First-principles data

Formula & Case & Functional & Remark & Wall energy [mJ/m²] & Barrier for the whole wall to move one step (with oxygen staying in its cation tetrahedron) [mJ/m²] & Field that removes the barrier for the whole wall to move at 0 K (with oxygen staying in its cation tetrahedron) [MV/cm] & Change in polarization across the wall (with oxygen staying in its cation tetrahedron) [μC/cm²] & Expansion across the wall [pm] \\
\hline
the 180° domain wall on (110) in polar orthorhombic (Pca21) Hf0.75Zr0.25O2 & a twin that exchanges a and b, by the operation (b,a,-c), cations ordered with one Zr in each 12-atom cell & r²SCAN+rVV10 & not checked against measurements & 545.8 & 86.3 & 7.6 & 108.0 & 5 \\